amorphous HfO2 with 6.7 OH per nm², reaction HfCl4 → HfCl3* + Cl* at a full inhibitor layer of aniline (bound by aniline + OH* → C6H6N* + H2O; 4.2 per nm²), 1.19 nm² cell, gas at 10 Pa | transition-state theory on HSE06-D3(BJ)//r2SCAN+rVV10 (remark: not checked against measurements; an unconfirmed saddle; one patch of a glass that a learned potential made; other bonds change too; the product can fall back, so it assumes a further step that takes 1 s; with estimated vibrations) | log10 of the site-normalized net reaction rate in s⁻¹ at 150 °C, with competing channels neglected -23.2 | log10 of the site-normalized net reaction rate in s⁻¹ at 250 °C, with competing channels neglected -21.4 | log10 of the site-normalized net reaction rate in s⁻¹ at 350 °C, with competing channels neglected -20.1
amorphous SiO2 with 4.1 OH per nm², inhibitor layer of acetylacetone (enol) (bound by Hacac → C5H7O2* + H*, opening a bond of the surface), 1.45 nm² cell | optB88-vdW//r2SCAN+rVV10 (remark: r2SCAN+rVV10 missed its lab check on layers' densities and losses; one more molecule would fit; one patch of a glass that a learned potential made; the slab has a lower form; this layer may not form) | incremental reaction energy per molecule from 0 to 0.7 molecules per nm² -1.19 eV | incremental reaction energy per molecule from 0.7 to 1.4 molecules per nm² -0.71 eV
a-InGaZnO4, O atom (bonded to 3 Ga; 3.51 Å from the defect) at interstitial H (charge +1; as a hydroxyl; nearest metals Zn at 2.3 Å, Ga at 2.5 Å, Zn at 2.6 Å, Ga at 2.7 Å and Zn at 3.4 Å) | LAK on r2SCAN geometries (remark: such values missed their lab check; a learned potential made the glass) | NQCC C_Q for ¹⁷O 3.73 MHz
gaseous NHMe, name: methylaminyl radical | r2SCAN-D4//ωB97X-D3(BJ) (remark: this method's mean absolute error is over its lab check's limit) | electron affinity (adiabatic) 0.25 eV
bare TiN(100) surface, reaction Mo(cht)(CO)3 → C10H7MoO3* + H* (by C-H scission, on the surface's metal atoms; Mo(cht)(CO)3 = tricarbonyl(cycloheptatriene)molybdenum) at a full inhibitor layer of butylphosphonic acid (bound by BuPO3H2 → PC4H10O3* + ½ H2; 5.6 per nm²), less one molecule per cell,, 1.78 nm² cell, gas at 10 Pa | transition-state theory on r2SCAN+rVV10 (remark: not checked against measurements; from a constrained structure, not a true saddle; its electronic state is in doubt; the final products' energy is unknown; with estimated vibrations) | log10 of the site-normalized net reaction rate in s⁻¹ at 150 °C, with competing channels neglected -47.1 | log10 of the site-normalized net reaction rate in s⁻¹ at 250 °C, with competing channels neglected -38.7 | log10 of the site-normalized net reaction rate in s⁻¹ at 350 °C, with competing channels neglected -33.0
wurtzite AlN with Mg and Hf substituting for 12.5% and 12.5% of all cations, respectively, and confined to every second (0001) plane, stress-free, Al36Mg6Hf6N48 cell, single domain | r2SCAN+rVV10 | clamped-ion e33 -0.48 C/m² | ionic contribution to the piezoelectric coefficient e33 2.24 C/m² | clamped-ion elastic modulus C33 418 GPa
cubic GaLa3 (space group #221), r2SCAN structure | r2SCAN + Boltzmann transport with a constant mean free path (remark: not checked against measurements; the lattice has imaginary phonons at 295 K in one or more functionals) | relative resistivity change in a transverse magnetic field (orbital effect, averaged over three axes, B times mean free path of 100 T nm) 1.7 % | relative resistivity change in a transverse magnetic field (orbital effect, averaged over three axes, B times mean free path of 1000 T nm) 39 % | orbital Δρ/ρ (B ∥ I, three-axis average, Bℓ = 100 T nm) 1.3 % | orbital Δρ/ρ (B ∥ I, three-axis average, Bℓ = 1000 T nm) 27 %
organosilicate glass (SiCOH) with CH3/Si = 2/3 (Si27C18O45H54 model), reaction Si-CH3 + HF → Si-F + CH4 of one molecule with one Si-CH3 bond, at one 1.83 Å bond picked as typical, with the attacked Si bonded to 3 O and 1 C, and the leaving C to 3 H and 1 Si at angles of 110°, 110° and 113° to the bond, with the molecule beside it, before it reacts | r2SCAN+rVV10 (remark: the glass is a bond-switching model) | d(Si–C) between the attacked and leaving atoms 1.83 Å | distance of the molecule's fluorine atom from the attacked silicon atom 3.36 Å | distance between the F of the molecule and the transferred H 0.96 Å | r(leaving C···transferred H) 2.96 Å
orthorhombic Ni2Si (space group #62), fluorine trapped by the nickel vacancy, the lowest of the inequivalent Ni sites, F next to 1 Si | r2SCAN (remark: rough, from a coarse k-mesh) | defect relaxation volume 3.6 Å3
a-In2O3, O atom (bonded to 4 In; 2.79 Å from the defect) at interstitial H (charge -1; as a hydroxyl; nearest metals In at 2.6 Å, In at 2.7 Å, In at 3.0 Å, In at 3.1 Å and In at 3.2 Å) | HSE06 on r2SCAN geometries (remark: such values missed their lab check; a learned potential made the glass; it may ionize in a larger cell; metals trap two of the electrons, and in HSE06 such forms are almost never as stable as charge +1; includes a lasting rearrangement of the glass) | NQCC C_Q for ¹⁷O 1.94 MHz
oxygen vacancy in 3:2:1 amorphous In-Ga-Zn oxide (In:Ga:Zn cation ratio), 174-atom sample no. 8 | DD-PBE0 + transition-state theory with r2SCAN prefactors (remark: a learned potential made the glass; not checked against measurements) | Ea of defect diffusion in charge state +2, 100–400 °C 1.41 eV | log10 D0 (cm²/s), q = +2, 100–400 °C -1.8
Ge–H bond cleavage in the germanium cluster model GeH(GeH3)2-H by OH⁻ in aqueous solution, 6 further explicit waters, etchant at 1 mol/L, direct path with no adduct | PBE0-D3(BJ)/SMD//B3LYP-D4 (remark: this method missed its lab check) | G_rel of the reactant complex (RC) at 25 °C, with the infinitely separated reactants set to zero 26.7 kJ mol⁻¹ | G(intermediate) − G(separated reactants) at 25 °C (bond broken, new group on the center) 109.8 kJ mol⁻¹ | Gibbs free energy of the second transition state (H transfer) relative to the separated reactants at 25 °C 109.7 kJ mol⁻¹ | ΔG of the product complex vs. separated reactants (25 °C) 27.0 kJ mol⁻¹
hexagonal MoP (space group #187), suspended (10-10)-oriented film, 0.84 nm in thickness,, 6 atomic layers, unlike faces with the top one P-terminated, 300 K, current along [0001] | RPBE on rescaled r2SCAN geometries (remark: not checked against measurements) | width-normalized ballistic conductance 8.25 G₀/nm | ballistic electrical conductance divided by cross-section area 0.756 ×10¹⁵ S/m² | ballistic conductance per unit area relative to bulk 1.03 | conductivity relative to bulk at the same constant relaxation time 0.543
bare GaAs(110), reaction P (adatom) + As (top layer) → P (top layer) + As (adatom) (incorporation of an adatom), 1.35 nm² cell | rev-vdW-DF2//r2SCAN+rVV10 (remark: not checked against measurements) | E_inc (negative = favorable) -0.15 eV
cubic CTa (space group #225), Ru in solid solution, rich limits set by the pure elements or spontaneous vacancies, ignoring other compounds | optB86b-vdW on r2SCAN geometries (remark: the same calculation in r2SCAN missed its lab check) | equilibrium Ea for Ta-vacancy-assisted diffusion from the ground-state site, Ta-rich 7.65 eV | equilibrium activation energy Q for diffusion via C vacancies in the Ta-rich limit, measured from its lowest-energy site 5.07 eV | equilibrium activation energy Q for diffusion via Ta vacancies in the C-rich limit, measured from its lowest-energy site 7.05 eV | equilibrium Ea for C-vacancy-assisted diffusion from the ground-state site, C-rich 6.86 eV
the reaction WH2(Cp)* → WH(Cp)* + H* on W(110) | rev-vdW-DF2 (remark: this method puts whole depositions too far uphill) | ΔE of reaction with adsorbates at infinite separation -0.16 eV